1. monoclinic CdHg2ZnTeS3 [Cm]: HSE average electron effective mass 0.09 m_0
2. trigonal SrPtTeO6 [P312], -4.5% biaxial strain parallel to (0001), zero out-of-plane strain: r²SCAN (remark: without LO-TO splitting) ω_max(Γ) 729 cm⁻¹
3. rhombohedral Ga3AlN4 [R3m]: r²SCAN (remark: without LO-TO splitting) ω_max(Γ) 785 cm⁻¹
4. hexagonal MgPdGa [P-6m2]: HSE12 DOS within ~0.2 eV of E_F 0.210 states/eV per atom, mean magnitude of the group velocity on the Fermi surface 11.86 10⁵ m/s
5. tetragonal ScAg2Sb [P4/mmm]: GGA-PBEsol lowest zone-center optical phonon frequency (negative if imaginary) 56.12 cm⁻¹, 300 K lattice-scattering resistivity in the basal plane 16.56 μΩ cm, phonon contribution to the c-axis resistivity at 300 K 39.91 μΩ cm, electron-phonon mass enhancement parameter λ 0.286, electron mean free path λ (300 K) 9.116 nm
6. TaB2 [P63/mmc]: HSE (remark: without LO-TO splitting) ω_max(Γ) 907 cm⁻¹
7. orthorhombic TiTaGaAl [Pmmm]: GGA-PBEsol shear sound speed (polycrystalline) 2.837 km/s, elastic-constant Debye temperature T_D 376.8 K
8. tetragonal Sc3NiZn2 [P4/mmm]: HSE (remark: doubtful: it includes the strain energy of another functional's geometry) heat of formation -0.44 eV/atom